VTiS2Se2 [P-3m1] was studied in DFT-LDA (remark: doubtful), where its volume equals 17.5 Å³ per atom.

MgCN2 [R-3m] was studied in rev-vdW-DF2, where its calculated smallest direct gap equals 4.565 eV.

Within AM05, PtV [P4/mmm] (on the lattice of PtMn) is found to have a density of states within about 0.4 eV of the Fermi level of 0.958 states/eV per atom.

Experimentally, unstrained InCuS2 (chalcopyrite, I-42d) has a refractive index of 2.6. CuAu-ordered InCuS2 [P-4m2] (+1% uniaxial strain along [110]) was studied in r²SCAN0, where its reflectance at 589 nm equals 23.42 %, its refractive index at 589 nm equals 2.875, its extinction coefficient at 589 nm equals 0.048, its refractive index at 193 nm equals 2.963 and its extinction coefficient at 193 nm equals 1.328.